DFT results

compound; symmetry; system; method; remark; result; expt.
rubidium lanthanum fluoride (RbLaF4); P4/mmm, #123; -; DFT (PBEsol); -; "Hill-averaged shear modulus GH 27.15 GPa; modulus of elasticity (Hill average) 70.27 GPa; c11 118.7 GPa; c12 40.23 GPa; c13 30.52 GPa"; -
K3O4Cl; I4/mmm, #139; -; HSEsol; -; calculated band gap 0.00 eV; -
AuSbAs; P3m1, #156; -; DFT (PBEsol); -; V/N 21.5 Å³/atom; -
Ga3Mg6Si2Ge; C2, #5; -0.8% isotropic strain within the (001) plane; PET-OMAD-S (machine-learned potential); -; wavenumber of the lowest-lying optical phonon at the Brillouin zone centre (negative if imaginary) 68.06 cm-1; -
orthorhombic lanthanum scandate; -; uniaxial strain ε = +1.2% along [010]; r2SCAN+D3(BJ)-ATM; -; low-frequency dielectric constant 30.0; unstrained LaScO3 (Pnma): static permittivity = 30 (298 K)
Ga3B2P5; R3m, #160; -; DFT (PBEsol); -; "orientationally averaged effective hole mass (harmonic average) 0.261 m_e; Hill-averaged shear modulus GH 69.33 GPa; modulus of elasticity (Hill average) 170.5 GPa; c11 194.1 GPa; c12 53.38 GPa"; -
tin iron germanide (SnFe3Ge2); P6/mmm, #191; uniaxial strain ε = -1% along [11-20]; SevenNet-l3i5 (machine-learned potential); -; "energy relative to the unstrained structure 0.656 meV/atom; uniaxial stress (+ tensile, − compressive) -1.415 GPa"; -
lead zinc selenide (Pb3ZnSe4); I-42m, #121; -; DFT (r2SCAN); doubtful; CBM effective mass 0.58 m_e; -
Heusler SnPd2Ti; Fm-3m, #225; -; hybrid DFT (HSE06); -; "DOS near EF (about ±0.2 eV) 0.430 states/eV per atom; avg. Fermi velocity vF 4.971 10⁵ m/s"; -
Zn3Ca2SSe4; R3m, #160; -; DFT-LDA; -; V/N 24.7 Å³/atom; -
RhCoPd2As2; P-4m2; -; TM; doubtful: it includes the strain energy of another functional's geometry; enthalpy of formation -0.42 eV atom⁻¹; -
Al2InGaNSb3; Amm2; -; DFT (r2SCAN); without LO-TO splitting; maximum zone-center phonon frequency (no LO-TO splitting) 921 cm-1; -
Ga3As3Te4Se2; P-1, #2; -; DFT-LDA; -; V/N 23.6 Å³/atom; -
cassiterite (tin dioxide); -; shear strain of +3.6% between the [001] and [110] directions; DFT (PBEsol); -; calculated band gap 0.91 eV; unstrained SnO2 (rutile, P42/mnm): band gap = 3.6 eV (single crystal)
AlHfIr2 intermetallic; Fm-3m, #225; with the lattice vectors of MgHfIr2; rev-vdW-DF2; -; "DOS near EF (about ±0.2 eV) 0.931 states/eV per atom; avg. Fermi velocity vF 2.997 10⁵ m/s"; -
ordered NbSe1.75S0.25; R3m, #160; -; r2SCAN+D3(BJ); -; "DOS near EF (about ±0.4 eV) 0.659 states/eV per atom; highest Γ-point phonon frequency of the simulation cell 352.4 cm-1"; -
ordered ZrZnAgIn0.5Al0.5; P-4m2, #115; -; r2SCAN+SOC; -; enthalpy of formation -0.14 eV atom⁻¹; -
hafnium oxide (Hf2O); P-3m1, #164; -; hybrid DFT (HSE06); -; "DOS near EF (about ±0.2 eV) 0.182 states/eV per atom; avg. Fermi velocity vF 8.106 10⁵ m/s"; -
PtSn intermetallic; P63/mmc, #194; with the lattice vectors of TiSn; DFT (PBEsol); -; wavenumber of the lowest-lying optical phonon at the Brillouin zone centre (negative if imaginary) 49.15 cm-1; -
silver copper chloride (Ag3CuCl4); I-42m, #121; +1.2% isotropic strain within the (100) plane; hybrid DFT (HSE06); -; calculated band gap 2.16 eV; -
zinc-blende magnesium selenide; F-43m, #216; P = 1.5 GPa; DFT (r2SCAN); -; "unit-cell edge length a 5.883 Å; calculated density 3.369 g/cc; ⟨dNN⟩ 2.548 Å; minimum first-shell coordination distance d_min of Mg 2.548 Å; longest Mg bond length in the first coordination shell 2.548 Å; relative volume change -2.771 %"; MgSe (phase not stated) at ambient pressure: density = 4.21 g/cm³
Mg3PdZn2 intermetallic; P4/mmm, #123; -; DFT-LDA; doubtful: it includes the strain energy of another functional's geometry; enthalpy of formation -0.31 eV atom⁻¹; -
CsZnAs; P63/mmc; -; DFT (PBEsol); -; Debye temperature from elastic constants 224.1 K; -
ordered ZnIn1.5Al0.5O4; R-3m, #166; -; AM05; -; calculated band gap 1.75 eV; -